Calculated properties

With r²SCAN, we obtain for interstitial O in amorphous In2O3 (charge -2, as an oxide ion, with O bonded to In at 2.15 Å, In at 2.16 Å, In at 2.19 Å, In at 2.25 Å) (remark: a learned potential made the glass) a highest harmonic frequency from a partial Hessian of the defect atoms only of 490 1/cm and a Bader charge of that O of -1.30 e. Calculations on a surface N atom (bonded to 3 Si, and to Hf of the adsorbate; 1.5 Å below the adsorbate-free surface's top heavy atom) beside intact adsorbed HfF4 on amorphous Si$_{3}$N$_{4}$ (NH$_{2}$: 4.3 nm⁻², NH: 4.3 nm⁻²) (adsorbate coverage of 0.86 per nm²) with r²SCAN+rVV10 (remark: one small patch, and a learned potential made the glass; the surface is metastable, as it has a lower form) yield a minimum N–Si bond length of 1.77 Å, a longest N–Si bond of 1.83 Å and a d(N–Hf_ads) of 2.45 Å. With PBEsol + Boltzmann transport, we obtain for Cu3Sn [P63/mmc] (remark: the same calculation in r2SCAN missed its lab check) an EMFP at 295 K, ∥ a (ρλ product / phonon-limited resistivity) of 13.4 nm, a c-axis electron mean free path at 295 K, ρλ/ρ$_{ph}$ of 15.9 nm, a current-weighted average electronic mean free path in the a direction at 295 K of 14.0 nm and a current-weighted electron MFP along c at 295 K of 16.9 nm. Calculations on the reactant complex of the gas-phase reaction Si(CH3)3(NHSi(CH3)3) + Si(OH)3(Si(OH)3) → Si(CH3)3(Si(OH)3) + Si(CH3)3(NHSi(OH)3) (singlet; second reactant: a molecular model of an oxygen vacancy, which is an Si-Si bond; surface modeled: silica) with ωB97X-D3(BJ) yield a d(Si–N) for the bond broken by the reaction of 1.75 Å, a silicon-nitrogen bond order from Mayer analysis for the bond that the reaction breaks of 0.98, a length of the Si-Si bond cleaved in the reaction of 2.33 Å, a bond order (Mayer) of the cleaving Si–Si bond of 0.88, a silicon–silicon distance for the bond formed by the reaction of 4.40 Å and a Si–Si Mayer bond order (bond formed in the reaction) of 0.00. Calculations on HfO$_{2}$ in the antipolar Pbca structure, dual-substituted on the cation sublattice with 3.12% La and 3.12% Nb (σ = 0, single SQS configuration, Hf$_{30}$LaNbO$_{64}$) with PBEsol (remark: not checked against measurements) yield a smallest pseudocubic lattice constant of 5.009 Å, a middle pseudocubic lattice parameter of 5.062 Å and a longest cell edge in the pseudocubic setting of 5.228 Å. With r²SCAN+rVV10//rev-vdW-DF2, we obtain for *PF$_{3}$ → *PF$_{2}$ + *F on the Al/Co-terminated CoAl(110) facet (remark: the same calculation in rev-vdW-DF2 missed its lab check; the slab's lower magnetic state isn't used) a forward activation barrier from the adsorbed reactant of 1.00 eV and a transition-state energy relative to the gas-phase reactant of -1.37 eV. Calculations on the reaction C6H15OSi* + H* → C6H16OSi at a full inhibitor layer of (tert-butyl)(dimethylamino)dimethylsilane (bound by SiMe2(tBu)(NMe2) + H* → SiC6H15* + C2H7N; 2.1 per nm²) on amorphous SiO2 with 4.1 OH per nm² (1.45 nm² cell) with ωB97M-V//r²SCAN+rVV10 (remark: r2SCAN+rVV10 missed its lab check on layers' densities and losses; one patch of a glass that a learned potential made; the products lie above the transition state; the slab has a lower form) yield an E$_{a}$ of 1.37 eV. With rev-vdW-DF2 on r²SCAN+rVV10 geometries, we obtain for one H2O molecule in SiOCN (amorphous, 11 at% H, model formula Si$_{40}$O$_{40}$N$_{18}$C$_{10}$H$_{14}$) (at one cell's bottleneck, in a ring of 9 Si, 2 C, 2 N and 5 O atoms, centred 2.24 Å from the nearest atom of the undisturbed glass, closest contact O to H 2.26 Å) (remark: not checked against measurements; the glass is a bond-switching model; for the intact gas, which may also react with the glass) a permeation energy barrier ΔE$_{perm}$ (top of the easiest pathway through the glass, with the free gas as zero) of 0.19 eV and a diffusion barrier (highest point on the lowest-barrier path through the glass, relative to the lowest-energy site) of 0.92 eV. With rev-vdW-DF2, we obtain for the Ir_n cluster (n = 2) on Si$_{0.5}$Ge$_{0.5}$(100)-(2×1) precovered with one H per dimerized surface atom (best structure found, including reacted configurations) (remark: the same calculation in r2SCAN+rVV10 missed its lab check; it reacts with the surface, and a lower structure may well be missing) a binding energy per atom relative to isolated adatoms (positive = bound) of 0.89 eV, a formation energy per atom with respect to bulk metal of 1.02 eV and an average energy per atom needed to remove all atoms of the cluster from the surface to vacuum as free atoms of 6.69 eV. With rev-vdW-DF2, we obtain for decomposition of adsorbed Rh(PF$_{3}$)$_{2}$ to adsorbed Rh(PF$_{3}$) and adsorbed PF$_{3}$ on Al/Rh-terminated RhAl(110) (remark: an earlier saddle may be higher) a TS Rh···P distance (bond cleavage) of 2.85 Å, a rigid-slab imaginary frequency at the first-order saddle point, given as a positive number of 70 1/cm, a net adsorbate charge at the transition state from Bader analysis of -1.09 e and a ΔE$_{ZPE}$‡ for the forward reaction of -0.03 eV. Calculations on oxygen vacancy, low-density amorphous InGaZnO$_{4}$, 5.24 g/cc (168-atom supercell, sample 6) with HISS + transition-state theory with r²SCAN prefactors (remark: a learned potential made the glass; not checked against measurements; corrected for the glass's own relaxation) yield a log10 of the defect diffusivity in cm²/s, charge +2, 100 °C of -27.3, a log10 of the defect diffusivity in cm²/s, charge +2, 200 °C of -21.4, a log10 of the defect diffusivity in cm²/s, charge +2, 300 °C of -17.5 and a log10 of the defect diffusivity in cm²/s, charge +2, 400 °C of -14.8. With r²SCAN, we obtain for monoclinic (P21/c) ZrO$_{2}$ with Si on 6.25% of the cation sites, the dopants successively filling adjacent cation planes perpendicular to the polar phase's b axis (Zr$_{30}$Si$_{2}$O$_{64}$ supercell, cell shape and volume relaxed to zero stress) (remark: the monoclinic phase is strongly distorted) a mean strain-clamped static permittivity, electronic plus ionic of 19.3, a lowest eigenvalue of the clamped static dielectric tensor of 16.2, an intermediate principal clamped static permittivity ε^S of 19.7 and a maximum principal value of the clamped static dielectric tensor (constant strain) of 21.9. Calculations on the reaction SbH3(g) → SbH2* + H* (dissociative adsorption) at the two atoms of one dimer (bare Si and bare Si) on otherwise chlorine-terminated Si(001)-2×1 surface (cell area 2.36 nm²) with rev-vdW-DF2//r²SCAN+rVV10 (remark: r2SCAN+rVV10 missed its lab check on barriers) yield a transition-state energy above the adsorbed reactants of 0.42 eV, an E$_{TS}$ relative to the separated reactants of -0.64 eV and an energy barrier in the reverse direction of 1.98 eV. Calculations on an In atom (bonded to 6 O; 3.05 Å from the defect) at interstitial H (charge +1; as a hydroxyl; nearest metals Zn at 2.4 Å, In at 2.7 Å, In at 2.9 Å, In at 2.9 Å and In at 2.9 Å) in a-InGaZnO (In:Ga:Zn = 5:1:3) with r²SCAN (remark: such values missed their lab check, which had only other elements; a learned potential made the glass; includes a lasting rearrangement of the glass) yield a ¹¹⁵In C_Q of -209 MHz and an electric field gradient asymmetry parameter of 0.29. Calculations on an isolated [100] wire in vacuum, 1.35 nm in diameter, of Cu [Fm-3m, #225] (temperature 300 K, axial current flow, 45 atoms in the 1D unit cell) with RPBE on rescaled r²SCAN geometries (remark: not checked against measurements) yield a ballistic Landauer conductance of 18.2 G₀, a ballistic electrical conductance divided by cross-section area of 0.930 ×10¹⁵ S/m², an area-normalized ballistic conductance relative to bulk of 0.885 and a conductivity ratio σ/σ$_{bulk}$ assuming equal, constant relaxation times of 0.748. With rev-vdW-DF2, we obtain for SiCl$_{2}$ adsorbed on Ru(0001) already carrying 15.7 Si adatoms per square nanometre (supercell area of 1.02 nm²) (remark: the layer is metastable) a nearest-neighbour distance from adsorbate Si to surface Si of 2.40 Å and a largest Cl-Si bond length inside the adsorbate of 2.09 Å. With one-shot HSE06 on r²SCAN+rVV10 orbitals and geometries, we obtain for a free-standing wurtzite (P6_3mc) ZnO(11-20) slab with 10 cation layers (double-sided H$_{2}$O adsorption, 3 per side per 29 Å² cell) (remark: the same calculation in r2SCAN+rVV10 missed its lab check) a surface energy (mean of both faces, relative to the crystal and free H2O at 0 K) of -0.4 J/m² and a total-energy change on adsorption per H$_{2}$O added to the pristine slab (negative if stabilizing) of -0.876 eV. Calculations on CH$_{3}$CH$_{2}$CH$_{3}$ on the Mo/Si-terminated (110) surface of tetragonal MoSi$_{2}$ with r²SCAN+rVV10//rev-vdW-DF2 (remark: the same calculation in rev-vdW-DF2 missed its lab check) yield a surface binding energy of the adsorbate, E$_{b}$ (negative if bound) of -0.52 eV and a formation energy referenced to gas-phase CH$_{4}$ and H$_{2}$ of 0.99 eV. Calculations on gaseous Mo(C4H6)(CO)4 (name: (butadiene)tetracarbonylmolybdenum) with r²SCAN-D4//ωB97X-D3(BJ) (remark: not checked against measurements) yield a vertical IP of 7.78 eV, an adiabatic ionization energy of 7.62 eV, an EA_v of 0.70 eV, an adiabatic EA (anion rearranges during geometry optimization) of 1.23 eV and a vertical detachment energy of the rearranged anion of 2.05 eV. Calculations on decomposition of adsorbed Al(C$_{2}$H$_{5}$)Br to adsorbed AlBr and adsorbed C$_{2}$H$_{5}$ on Al/Sc-terminated Al$_{3}$Sc(111) with harmonic transition-state theory on optB88-vdW//rev-vdW-DF2 (remark: the same calculation in rev-vdW-DF2 missed its lab check on barriers) yield a log10 k$_{fwd}$ (s⁻¹) at 200 °C of 0.0, a log10 k$_{fwd}$ (s⁻¹) at 300 °C of 2.0, a log10 k$_{fwd}$ (s⁻¹) at 400 °C of 3.5 and a log10(k$_{rev}$/s⁻¹) at 300 °C, per site at unit coverages of 6.1. Calculations on gaseous RuOI⁺ (singlet, cation of: iodooxoruthenium) with ωB97X-D3(BJ) (remark: a ground state's spin is unsure) yield a Ru Hirshfeld charge of 0.84 e, an O Hirshfeld charge of -0.07 e and an I Hirshfeld charge of 0.23 e. With PBEsol + Boltzmann transport with a constant mean free path, we obtain for IrSn2 [Fm-3m] (r2SCAN structure) (remark: the same calculation in r2SCAN missed its lab check) a single-band carrier concentration at 295 K from the absolute value of the mean R$_{H}$ of 1.56 ×10²² cm⁻³ and a Hall mobility per nm of mean free path at 295 K of 3.46 cm²/Vs. With PBE0-D3(BJ)//ωB97X-D3(BJ), we obtain for the gas-phase dissociative ionization e⁻ + Ru(dmbd)(CO)3 → Ru(CO)3⁺ + dmbd + 2 e⁻ (dmbd: 2,3-dimethylbutadiene) (remark: not checked against measurements) a thermochemical threshold at 0 K of 10.33 eV. With r²SCAN, we obtain for H_i in a-Ga-Zn-O (Ga:Zn = 2:1) (168-atom supercell, sample 5) (remark: a learned potential made the glass; the activation energy is too high, to judge by measurements) a long-range migration enthalpy E$_{m}$ from the ground-state site, q = +1 of 1.07 eV. With optB88-vdW//r²SCAN+rVV10, we obtain for the reaction [C4H10O3P]* + Ru(tmm)(CO)3 → [C4H10O3P]Ru(tmm)(CO)2* + CO (Ru(tmm)(CO)3 = tricarbonyl(trimethylenemethane)ruthenium) at a full inhibitor layer of butylphosphonic acid (bound by BuPO3H2 + OH* → PC4H10O3* + H2O; 5.4 per nm²) on a-Al$_{2}$O$_{3}$ with an OH site density of 7.2 sites/nm² (surface cell area 1.11 nm²) (remark: not checked against measurements; from a constrained structure, not a true saddle; one patch of a glass that a learned potential made; the reference layer relaxed to a lower form; the slab has a lower form) a TS energy relative to separated reactants of 3.08 eV and a ΔE‡ (from the adsorbed state) of 3.82 eV. With r²SCAN ΔSCF on r²SCAN+rVV10 geometries, we obtain for a Ru atom (bonded to 10 C) of intact adsorbed Ru(EtCp)2 on bare m-HfO$_{2}$(-111) surface (adsorbate coverage of 0.76 per nm²) (remark: its lab check passed, but had no case like this; its calibration, in a metal, may not carry over; less sure for a transition metal in a compound) a Ru 3d5/2 core-level binding energy (CLBE, from the surface's pre-adsorption vacuum level, aligned to one measured peak) of 285.62 eV. With HSE06 (partly with r²SCAN force constants) + T-matrix and Boltzmann transport, we obtain for Sb on In's site in zinc-blende InP [F-43m] (charge +2, no free-carrier scattering, 1e20 defects/cm³) (remark: the same calculation in r2SCAN missed its lab check on dopants that give free carriers; the defect's scattering is probably a little low) a κ$_{ph}$ at room temperature for a 20 nm phonon-boundary scattering length of 4.21 W/(m K), a κ$_{ph}$ at room temperature for a 100 nm phonon-boundary scattering length of 10.5 W/(m K) and a κ$_{ph}$ at room temperature for a 1000 nm phonon-boundary scattering length of 25.3 W/(m K). With CCSD(T)//ωB97X-D3(BJ), we obtain for electron-impact dissociative attachment of TaF$_{2}$Cl$_{3}$ gas forming TaF$_{2}$Cl$_{2}$ and Cl⁻ (remark: not checked against measurements) a thermochemical threshold at 0 K of 0.47 eV. Calculations on a Zn atom (bonded to 4 O; 2.73 Å from the defect) at an O vacancy holding one H (charge -1; as H on metal; the missing O was bonded to 1 Ga and 2 Zn; nearest metals Zn at 1.8 Å, Zn at 2.1 Å, Zn at 2.7 Å, Zn at 2.7 Å and Ga at 2.9 Å) in amorphous Ga-Zn-O with Ga:Zn = 1:5 with HSE06 on r²SCAN geometries (remark: such values missed their lab check; a learned potential made the glass; metals trap two of the electrons, and in HSE06 such forms are almost never as stable as charge +1) yield a C_Q (e²qQ/h) of ⁶⁷Zn of 22.5 MHz. Calculations on the gas-phase oxidative addition Rh(C2H4)Cp + HCl → RhH(C2H4)CpCl with ωB97X-D3(BJ) yield an entropy change of the reaction at 298 K and 1 bar of -144.9 J/(mol K) and a ZPE contribution to the enthalpy of reaction of 13.3 kJ mol⁻¹. With ωB97M-V/SMD//B3LYP-D4 with 12 explicit outer waters plus a DLPNO-CCSD(T) correction found without them, we obtain for the loss of H⁺ from the C$_{9}$H$_{8}$NO⁺ cation to give neutral C$_{9}$H$_{7}$NO in water (ligand, in any protonation state: 8-hydroxyquinolinate) (remark: the method's mean absolute error on like measurements is 1.0 log units) an ionisation constant pKa at 25 °C of 5.5. Calculations on an isolated pair of neutral C and Ca atoms (lowest electronic state found, relative to the separate atoms) with scalar-relativistic MP2 (remark: not checked against measurements) yield a V(r = 0.35 Å) of 812.7 eV, a V(r = 0.4 Å) of 586.3 eV, a V(r = 0.45 Å) of 438.2 eV, a V(r = 0.5 Å) of 335.9 eV, a V(r = 0.6 Å) of 201.2 eV and a V(r = 0.7 Å) of 117.2 eV.